Calculated properties

Crystal & Symmetry & System & Method & Remark & Result \\
\hline
Pt$_3$Bi$_2$S$_2$ & I2$_1$3 & geometry optimized at the r²SCAN level & HSE06 & - & ρ₀λ product (constant mean free path approximation) 36.6 ×10⁻¹⁶ Ω m² \\
Mg on Ta's site in amorphous Ta4N5 & - & mean over sites & PBEsol on r2SCAN geometries & not checked against measurements; a learned potential made the glass; only 2 sites gave a value; sites were chosen for an easy hop of the host's atom & vacancy-mediated migration barrier into an adjacent Ta vacancy 0.40 eV \\
reaction dmap* + N2H4* → Hdmap* + NH2NH* on Cu(111) & - & Hdmap: 1-dimethylamino-2-propanol, dmap: 1-dimethylamino-2-propoxide & optB88-vdW//rev-vdW-DF2 & not checked against measurements & ΔE$_{rxn}$ (species adsorbed separately) 0.39 eV \\
bare (0001)-oriented ruthenium surface & - & C atom (bonded to H, 2 C and Ru; one of 3 alike) of intact adsorbed (2,4-dimethylpentadienyl)(ethylcyclopentadienyl)ruthenium, surface concentration Γ = 0.99 nm⁻² & RPBE ΔSCF on r2SCAN+rVV10 geometries & not checked against measurements; partly dissociated, with a bond stretched by over 18% & core-level C 1s binding-energy shift (relative to C bonded to H, 2 C and Ru in gaseous Ru(EtCp)(dmpd), 1.43, 1.43 and 2.18 Å from its heavy neighbours, after adding the adsorbate-free surface's work function) -0.44 eV \\
an isolated pair of neutral Mn and Kr atoms & - & lowest electronic state found, head-on collision, by centre-of-mass energy & scalar-relativistic CCSD(T) & not checked against measurements & r$_{min}$(E = 1 eV) 2.462 Å; r$_{min}$(E = 3 eV) 2.032 Å; r$_{min}$(E = 10 eV) 1.656 Å; r$_{min}$(E = 30 eV) 1.346 Å; r$_{min}$(E = 100 eV) 1.043 Å; r$_{min}$(E = 300 eV) 0.805 Å \\
hydroxylated m-ZrO$_2$($\bar{1}$11) with 4.5 bridging OH/nm² & - & MoOF4 adsorbed, surface cell area 1.33 nm² & HSE06-D3(BJ)//r2SCAN+rVV10 & not checked against measurements; includes a rearrangement of the surface & E$_{ads}$ of the molecule (negative = bound) -3.17 eV \\
InGaZnO4 (R3m) with Ta on 25% of the Zn sites (3.1×10²¹ cm⁻³) & - & crystal with Ga and Zn in separate layers, periodic array of neutral dopants, at the undoped r2SCAN lattice, site symmetry m, no spin-orbit coupling & LAK on r2SCAN geometries & not checked against measurements; another form is close in energy, and other methods may prefer it; the valence band edge is ill-defined & change in energy with doping of the lowest level split from the top of the valence band, for majority spin -1.217 eV; spectral weight of the lowest level of the split valence band edge (majority spin) 10 %; doping-induced energy shift of the second-lowest VBM sublevel, majority spin -1.030 eV; majority-spin spectral weight of the second-lowest level of the split valence band edge 7 %; shift on doping of the third-lowest level into which the valence band edge splits (majority spin) -0.521 eV; spectral weight of the third-lowest level into which the valence band edge splits (majority spin) 29 % \\
wurtzite GaN with Sb on 8.33% of the cation sites & - & stress-free, one quasi-random Ga44Sb4N48 cell & HSE06 & this method missed its lab check & calculated energy gap (counting any defect levels) 1.5 eV \\
initially bare GaN(10-10), after adsorbing 4.1 HF per nm² & - & removal of one surface atom as GaF3(g), 0.99 nm² cell & rev-vdW-DF2//r2SCAN+rVV10 & not checked against measurements; an upper bound & E$_{rem}$, lowest value among the sites found, any ligands sourced from the surface 6.32 eV \\
wurtzite AlN with Ga on 16.7% of the cation sites and Lu on 16.7% of the cation sites & - & stress-free, one quasi-random Al32Ga8Lu8N48 cell & r2SCAN+rVV10 & the same calculation in HSE06 missed its lab check & calculated energy gap (counting any defect levels) 3.6 eV \\
H-terminated Si(100)-(2×1), one H per surface dimer atom & - & reaction Mo(MeCp)(CO)2(NO) → Mo(MeCp)(CO)(NO)* + CO (Mo(MeCp)(CO)2(NO) = dicarbonyl(methylcyclopentadienyl)(nitrosyl)molybdenum), surface cell area 1.18 nm² & HSE06-D3(BJ)//r2SCAN+rVV10 & r2SCAN+rVV10 missed its lab check on barriers & activation energy E$_a$ referenced to the adsorbed state 1.50 eV; E$_{TS}$ − E(separated reactants) 0.80 eV \\
a-InGaZnO$_4$ obtained at a quenching rate of 270 K ps⁻¹ & - & O atom (neighbours Ga at 1.90 Å (which has 5 O), Zn at 1.98 Å (4 O), Zn at 2.05 Å (4 O), In at 2.19 Å (5 O)), defect-free, melt-quenched sample 1, broadened by 1 eV, energy scale aligned to the experimental peak of ZnO & r2SCAN with a full core hole & such values missed their lab check; a learned potential made the glass & leading-edge position of the O K-edge XAS at σ$_{abs}$ = 0.25 Mb 532.22 eV; center of gravity of the O K-edge absorption from 528 to 548 eV 538.61 eV; O K-edge XAS peak position (1st of 3 peaks) 534.6 eV; O K-edge absorption peak energy (2nd of 3 peaks) 536.7 eV; energy position of peak 3 of 3 in the O K-edge absorption spectrum 539.5 eV \\